DFT results

PBEsol predicts that intermetallic CoPt2Ni8 (C2/m) (biaxially strained by +1% in the (010) plane) has a volume of 11.4 Å³ per atom.
SevenNet-0 (machine-learned potential) gives AuAgBr5 (gold silver bromide) (C2/m) (remark: doubtful: the cells may differ in a second way, such as a distortion that only some of them made, so their differences needn't come from the stated change) a volume of 35.7 Å³ per atom.
PBEsol gives PbSi5 (Fmm2) (-1% uniaxial strain along [100]) a density of states within about 0.4 eV of the Fermi level of 0.152 states/eV per atom, an energy relative to the unstrained cell of 0.768 meV/atom and a uniaxial stress, positive in tension of -0.902 GPa.
r2SCAN gives intermetallic Sc2Ni2Zn (Immm) (biaxially strained by -1.5% in the (010) plane) a volume of 15.4 Å³ per atom.
PET-MAD-S 1.6 (machine-learned potential) gives In3BNAs3 (Cm) a bulk modulus of 68 GPa.
vdW-DF3-opt2 gives SrTe3 (strontium telluride) (P-421m) a bulk modulus of 36 GPa.
r2SCAN gives PdInSn4 (P4/mmm) a volume of 26.3 Å³ per atom.
LDA predicts that α-ZrCr2 has a density of states within about 0.2 eV of the Fermi level of 0.665 states/eV per atom.
LDA predicts that Zr3IrCoNiAl3 (P-62m) has a density of states within about 0.4 eV of the Fermi level of 0.535 states/eV per atom.
HSE06 gives USb (Pm-3m) a formation energy of -0.79 eV per atom. In experiments on USb (Fm-3m), the formation enthalpy is -139 kJ/mol (298.15 K, direct reaction calorimetry).
r2SCAN-L gives Sc6AlSn (P4/mmm) a computed band gap of 0.00 eV.
PET-MAD-S 1.6+D3(BJ) (machine-learned potential) gives CCl3F3Si (C2/m) a formation energy of -1.59 eV per atom.
rVV10 gives C7H6N4S (P-1) a formation energy of 0.05 eV per atom.
SOGGA predicts that intermetallic TiAu2 (I4/mmm) (+1.5% (110) biaxial strain, out-of-plane dimension fixed) has a density of states within about 0.2 eV of the Fermi level of 0.616 states/eV per atom, a mean Fermi velocity of 2.131 10⁵ m/s, a spin polarisation near the Fermi level of 31.74 %, a largest spin moment on one atom of 0.246 μB, an energy relative to the unstrained cell of 9.480 meV/atom and a mean in-plane stress, positive in tension of 6.223 GPa.
PBEsol gives BaSrLaBiO6 (Cm) (keeping the BaSrLaTaO6 lattice) a computed band gap of 2.14 eV.
r2SCAN predicts that VNi2Si3 (vanadium nickel silicide) (R3m) has a density of states within about 0.2 eV of the Fermi level of 0.555 states/eV per atom.